Q: What does r²SCAN with HSE06 band edges give for Cl on the O site (Cl_O) in scheelite-type barium tungstate (space group I41/a, #88)?
A: The zero phonon line (hole capture at charge 0) is 4.00 eV, the relaxation energy (hole capture at charge 0) is 1.17 eV, the mean phonon energy (hole capture at charge 0) is 62 meV, the classical barrier to nonradiative capture (hole capture at charge 0) is 1.72 eV, the emission peak if radiative (hole capture at charge 0) is 2.83 eV and the emission width at 300 K (hole capture at charge 0) is 0.69 eV.

Task: estimate the r²SCAN with HSE06 band edges result for Mg on Sc's site in Sc4In2O9 (space group P-3c1) (site 4d at 1/3 2/3 0.31) (remark: further charges may be stable).
Answer: zero phonon line (electron capture at charge 0) 4.49 eV, relaxation energy (electron capture at charge 0) 1.12 eV, mean phonon energy (electron capture at charge 0) 55 meV, lower bound on the Huang Rhys factor (electron capture at charge 0) 20.2, classical barrier to nonradiative capture (electron capture at charge 0) 2.53 eV and emission peak if radiative (electron capture at charge 0) 3.37 eV

Task: estimate the r²SCAN+rVV10 with HSE06 band edges result for a F interstitial (F_i) in PtOF2 (space group Pca21, #29).
Answer: zero phonon line (hole capture at charge -1) 2.07 eV, relaxation energy (hole capture at charge -1) 0.66 eV, emission peak if radiative (hole capture at charge -1) 1.41 eV and emission width at 300 K (hole capture at charge -1) 0.44 eV

Task: estimate the HSE result for an interstitial Ru atom (Ru_i) in 2H-tungsten diselenide (space group P63/mmc, #194).
Answer: zero phonon line (electron capture at charge +1) 0.85 eV, relaxation energy (electron capture at charge +1) 0.11 eV, mean phonon energy (electron capture at charge +1) 24 meV, lower bound on the Huang Rhys factor (electron capture at charge +1) 4.8, classical barrier to nonradiative capture (electron capture at charge +1) 1.21 eV and emission peak if radiative (electron capture at charge +1) 0.74 eV